First-principles data

When InZnRh₂ [P4/mmm, tetragonal] is calculated with RPA@r2SCAN, the ΔHf is -0.50 eV per atom.
We ran OFR2 on ordered BaZr₀.₅Ti₀.₅O₃ [Fm-3m, cubic] and found that its mean atomic volume is 13.6 Å³/atom.
We ran PBEsol on Zn₂CdSeTe₂ [P3m1, trigonal] and found that its elastic stiffness coefficient c33 is 93.51 GPa, its elastic stiffness coefficient c44 is 17.16 GPa, its νH is 0.322, its longitudinal acoustic velocity (polycrystalline average) is 3.634 km s⁻¹, its isotropic aggregate VS is 1.862 km s⁻¹ and its Debye temperature ΘD from the average sound velocity is 204.6 K.
When TaNb₃AsBi₃ [Pmm2, orthorhombic] is calculated with r2SCAN+SOC, the D(E) averaged from about 0.2 eV below to about 0.2 eV above EF is 0.259 states/eV per atom.
We ran r2SCAN on GaIn₃As₂BiSb [Cm, monoclinic] and found that its average nearest-neighbor distance at the 4-coordinate In site is 2.754 Å.
When CuKCl₂ [I-42d, tetragonal] is calculated with PET-MAD-S 1.6+D3(BJ) (machine-learned potential) (remark: doubtful: it relaxed to a cell whose proportions differ from the given one's by over 8%; without LO-TO splitting), the maximum zone-center phonon frequency (no LO-TO splitting) is 265 cm-1.
When GaNiHf [I4mm, tetragonal] is calculated with LDA, the ΔHf is -0.48 eV per atom.
When Sn₂ScLiO₆ [R3, rhombohedral] (ε_[0001] = -1.2%, uniaxial) is calculated with PBEsol, the mean atomic volume is 11.4 Å³/atom.
When RuTeSe [Pmn2₁, orthorhombic] is calculated with PET-OMat-S (machine-learned potential), the mean atomic volume is 21.1 Å³/atom.
When zinc blende MgSe (ε_biax = +2.4% in the (111) plane) is calculated with PBEsol, the static dielectric constant κ is 7.4.
When CuNaC₂ [P4/mmm, tetragonal] (ε_[100] = -0.5%, uniaxial) is calculated with r2SCAN, the E_strained − E_unstrained is 0.055 meV/atom and the σ_uniaxial (tensile > 0) is -0.208 GPa.
We ran PBEsol on Al₅As₃Bi₂ [R3m, rhombohedral] (keeping the Al₅As₃Sb₂ lattice) (remark: without LO-TO splitting) and found that its maximum zone-center phonon frequency (no LO-TO splitting) is 365 cm-1.